DFT results

## L21 Zr2TiAl(110), film thickness 9.5 Å
HSEsol results
calculated E_gap: 0.00 eV

## CoPt2Al4(0001) (space group R-3m, No. 166), film thickness 6.8 Å
PBEsol+DMFT results
calculated E_gap: 0.00 eV

## RbAlSe2 (space group C2/c, No. 15)
WC results
calculated E_gap: 2.51 eV

## LaRhSi2 (space group Cmcm), (001) surface, 6.3 Å film
HSE12s+SOC results
calculated E_gap: 0.00 eV
measured: bulk LaRhSi2 (oC16 (CeNiSi2 type), Cmcm): band gap 0 eV (a metal, no gap)